PBEsol+DMFT at 600 K with a fixed double counting, paramagnetic predicts that AlCo2S4 (Fd-3m) (double counting: fixed, bands: pbesol, kelvin: 600) has a gap in the paramagnetic DMFT spectral function of 0.0 eV, a m*/m_DFT from DMFT of 1.42, a Sommerfeld coefficient γ per formula unit from DMFT of 10.7 mJ/(mol K²), a largest long-time local moment (z component, paramagnetic DMFT) of 0.26 μB and a maximum instantaneous local moment along a single axis (DMFT) of 1.31 μB.